First-principles data

| compound | symmetry | case | theory | remark | result |
|---|---|---|---|---|---|
| cobalt distannide (CoSn₂) | I4/mcm | +1.2% [100] uniaxial strain | TM | - | near-Fermi-level density of states (DOS, window half-width ≈ 0.2 eV) 0.450 states/eV per atom; E_strain 1.449 meV/atom; uniaxial stress (+ tensile, − compressive) 2.550 GPa |
| Al₂CuRu | Cmme | - | r2SCAN+rVV10 | - | near-Fermi-level density of states (DOS, window half-width ≈ 0.2 eV) 0.459 states/eV per atom |
| Nb2Pd | Fmmm | -1% biaxial strain in the (100) plane | r2SCAN+rVV10 | - | near-Fermi-level density of states (DOS, window half-width ≈ 0.2 eV) 0.660 states/eV per atom; mean Fermi velocity ⟨v_F⟩ 5.302 10⁵ m/s; E_strain 1.725 meV/atom; average in-plane normal stress (+ tensile, − compressive) -1.633 GPa |
| PtCu2Al | F-43m | - | LDA | - | near-Fermi-level density of states (DOS, window half-width ≈ 0.2 eV) 0.309 states/eV per atom; mean Fermi velocity ⟨v_F⟩ 10.32 10⁵ m/s |
| BaLaAu2As2 | P-3m1 | - | GGA-PBEsol | - | near-Fermi-level density of states (DOS, window half-width ≈ 0.2 eV) 0.479 states/eV per atom; modulus of rigidity (Hill average) 35.26 GPa; Hill-averaged Young's modulus 91.13 GPa; elastic stiffness coefficient c11 141.2 GPa; elastic stiffness coefficient c12 58.07 GPa; elastic stiffness coefficient c13 47.91 GPa |
| Sc₃Se₂S₂ | C2/m | +3% (001) biaxial strain, out-of-plane dimension fixed | GGA-PBEsol | - | near-Fermi-level density of states (DOS, window half-width ≈ 0.2 eV) 0.309 states/eV per atom; E_strain 18.50 meV/atom; average in-plane normal stress (+ tensile, − compressive) 4.480 GPa |
| InPd₄Lu | F4̄3m | - | LDA | - | near-Fermi-level density of states (DOS, window half-width ≈ 0.2 eV) 0.536 states/eV per atom |
| Mg8In | I4/mmm | - | LDA | - | near-Fermi-level density of states (DOS, window half-width ≈ 0.2 eV) 0.392 states/eV per atom |
| Nb₂Hf | Cmcm | - | HISS | - | near-Fermi-level density of states (DOS, window half-width ≈ 0.2 eV) 0.975 states/eV per atom |
| RhCuMo₂ | P4/mmm | with the lattice vectors of Mo₂IrRh | r²SCAN | - | near-Fermi-level density of states (DOS, window half-width ≈ 0.2 eV) 0.964 states/eV per atom; mean Fermi velocity ⟨v_F⟩ 3.614 10⁵ m/s; direction-averaged Drude plasma frequency 5.748 eV; in-plane Drude plasma frequency 5.927 eV; ħω_p,c 5.374 eV; orientationally averaged ρλ figure of merit 7.444 10⁻¹⁶ Ω m² |
| Al₂Co | P6̄2m | - | AM05 | - | near-Fermi-level density of states (DOS, window half-width ≈ 0.2 eV) 0.381 states/eV per atom |
| SnPbIn₂Rb₂ | P4mm | under +5.4% shear between [001] and [110] | r²SCAN | doubtful | near-Fermi-level density of states (DOS, window half-width ≈ 0.2 eV) 0.172 states/eV per atom |
| CaNiC | P42/mmc | on the lattice of CaNiN | GGA-PBEsol | - | near-Fermi-level density of states (DOS, window half-width ≈ 0.2 eV) 0.406 states/eV per atom; maximum site-projected spin moment 0.000 μB |
| TiPt2S2Se4 | P3m1 | at 2 GPa | HSE06+D3(BJ) | - | near-Fermi-level density of states (DOS, window half-width ≈ 0.2 eV) 0.143 states/eV per atom |
| CrB-type vanadium monoboride | Cmcm | -2.4% [010] uniaxial strain | HISS | - | near-Fermi-level density of states (DOS, window half-width ≈ 0.2 eV) 0.183 states/eV per atom; mean Fermi velocity ⟨v_F⟩ 4.812 10⁵ m/s; E_strain 12.14 meV/atom; uniaxial stress (+ tensile, − compressive) -19.11 GPa |
| NiCoSi₂ | Pmn2₁ | - | optB86b-vdW | - | near-Fermi-level density of states (DOS, window half-width ≈ 0.2 eV) 0.331 states/eV per atom |